Simulation summary

compound & space group & system & functional & remark & residual resistivity ρ$_{0}$ [μΩ·cm] & ratio of residual resistivity ρ$_{0}$ to defect content [μΩ cm per % of sites] \\
\hline
W & Im-3m, No. 229 & random substitution of tungsten by ruthenium, 12.0 per 100 lattice sites, atoms at rest, averaged over directions & PBEsol + Kubo-Greenwood & - & 33.5 & 2.8 \\
Mo & Im-3m, No. 229 & random substitution of molybdenum by iridium, 3.0 per 100 lattice sites, atoms at rest, averaged over directions & LDA + Kubo-Greenwood on PBEsol geometries & - & 12.3 & 4.1 \\
Rh & Fm-3m, No. 225 & random substitution of rhodium by iridium, 25.0 per 100 lattice sites, atoms at rest, averaged over directions & PBEsol + Kubo-Greenwood & the extrapolation to zero broadening is over 20% unsure; spin-orbit coupling, which is left out, would probably raise it & 3.2 & 0.13 \\
Ru & P63/mmc & randomly placed Sn atoms on Ru sites, 12.0 per 100 lattice sites, atoms at rest, averaged over directions & LDA + Kubo-Greenwood on PBEsol geometries & - & 84.6 & 7.1 \\